Q: What does r²SCAN give for hexagonal magnesium niobium boride (Mg<sub>2</sub>NbB<sub>6</sub>) (P6/mmm, No. 191) (remark: metallic, and in good metals electrons carry most of the heat)?
A: The Pugh's ductility index (B/G) is 1.05, the longitudinal acoustic velocity is 10.5 km/s, the v<sub>t</sub> is 6.81 km/s, the mean sound speed is 7.47 km/s, the Debye temp. is 1058 K and the minimum lattice thermal conductivity κ<sub>min</sub> is 3.0 W/m·K.

Q: What does r²SCAN+rVV10 give for monoclinic Cl<sub>2</sub>O<sub>3</sub>Rb<sub>8</sub> (C2/m, No. 12)?
A: The 4p orbital population per Rb atom (occupied states) is 6.0, the centroid of the occupied Rb 4p PDOS (E<sub>VBM</sub> = 0) is -11.10 eV, the 2p orbital population per O atom (occupied states) is 5.4, the centroid of the occupied O 2p PDOS (E<sub>VBM</sub> = 0) is -0.27 eV, the 3p orbital population per Cl atom (occupied states) is 5.8 and the centroid of the occupied Cl 3p PDOS (E<sub>VBM</sub> = 0) is -3.97 eV.

Q: What does r²SCAN give for orthorhombic scandium hafnium iron germanide (ScHf<sub>2</sub>Fe<sub>4</sub>Ge<sub>4</sub>) (Immm, No. 71)?
A: The magnitude of the Fe spin magnetic moment with spin-orbit coupling is 2.37 μ_B.

Q: What does r²SCAN + SOC give for orthorhombic magnesium cadmium telluride (MgCd<sub>3</sub>Te<sub>4</sub>) (Amm2, No. 38)?
A: The energy separation of the spin-split valence bands is 0.00 meV, the valence-band spin-splitting coefficient α is 0.09 eV Å, the spin splitting Δ<sub>CB</sub> is 0.00 meV and the k-linear conduction-band spin-splitting coefficient is 0.06 eV Å.